Within DFT (LDA), TaRu2Ag (I-4m2) is found to have an E_f of 0.2 eV per atom.
MgNiZn (Imma, No. 74) (using the MgIrZn cell parameters) was studied in DFT-HSE06, where its DOS within ~0.2 eV of EF equals 0.311 states/eV per atom.
Ba3ZnO4 (Cmmm, No. 65) was studied in PBEsol+U, where its mean atomic volume equals 19 Å3/atom.
CuAgIn2S4 (I-4, No. 82) was studied in DFT (LDA), where its E_f equals -0.6 eV per atom.